PuNi2Ge2 in I4/mmm by r²SCAN => formation energy -0.6 eV/atom
FeCl3 in Cm by r²SCAN => formation energy -1.1 eV/atom [lab value: FeCl3 (R-3): formation enthalpy = -399.49 kJ/mol (298.15 K)]
CuFeF6 in P-31c by r²SCAN+U => formation energy -2.2 eV/atom
rutile-type FeF2 by PBE+U => formation energy -2.6 eV/atom [lab value: formation enthalpy = -706 kJ/mol (TiO2 type)]
Tc2AlSi in P4mm by r²SCAN => formation energy -0.4 eV/atom
CsVBr3 in P63/mmc by r²SCAN => formation energy -1.7 eV/atom
RbBeB3O6 in P1 by r²SCAN+rVV10 => formation energy -2.6 eV/atom
LiBe2(BO3)Cl2 in C2 by r²SCAN+rVV10 => formation energy -2.5 eV/atom
ZnRu2Se4S in Pca21 by r²SCAN => formation energy -0.6 eV/atom
CsTe in Pnma by PBE => formation energy -0.8 eV/atom
Co3S4 in Fd-3m by r²SCAN => formation energy -0.5 eV/atom [lab value: formation enthalpy = -359.2 kJ/mol (298 K)]
BaTiVF7 in Cc by r²SCAN => formation energy -3.6 eV/atom
Cd13Sb10 in P-1 by r²SCAN+rVV10 => formation energy -0.1 eV/atom
SmRh in Pnma by PBE => formation energy -0.7 eV/atom
Cs2HfI6 in Fm-3m by PBE => formation energy -1.3 eV/atom
NaRhAs in P4/nmm by r²SCAN+rVV10 => formation energy -0.6 eV/atom
RbSr2Br4Cl in I4/mcm by r²SCAN+rVV10 => formation energy -2.4 eV/atom
BaSr3Nb2Mo2O12 in P4/n by r²SCAN => formation energy -2.9 eV/atom
NiCN2 in P63/mmc by r²SCAN+rVV10 => formation energy 0.0 eV/atom
Ca5Rh6Ge6 in Im-3m by r²SCAN => formation energy -0.7 eV/atom
andreyivanovite (CrFeP) in Pnma, no spin by r²SCAN => formation energy -0.3 eV/atom
Ba(NH2)2 in C2/m by r²SCAN => formation energy -0.6 eV/atom [lab value: Ba(NH2)2 (Cc): formation enthalpy = -78.9 kcal/mol (298 K)]
Sc3Zr5Co4Si8 in Pm by r²SCAN => formation energy -0.9 eV/atom
Pb8Te7I2 in Cm by PBEsol => formation energy -0.4 eV/atom
NdRu2BeGa2 in P4/mmm by PBE => formation energy -0.4 eV/atom
NiFe2TiO6 in R3 by HSE06 => formation energy -2.1 eV/atom
BaFeI4 in P21/m by r²SCAN => formation energy -1.2 eV/atom
La4Au3Zn4Si3 in Amm2 by r²SCAN => formation energy -0.7 eV/atom
Heusler MgNi2In in Fm-3m by PBEsol => formation energy -0.2 eV/atom
Lu3Re5Si in C2/m by r²SCAN => formation energy -0.4 eV/atom
CrNbF6 in I4/m by r²SCAN+U => formation energy -3.1 eV/atom
Ho2NBr3 in C2/m by optB86b-vdW => formation energy -1.9 eV/atom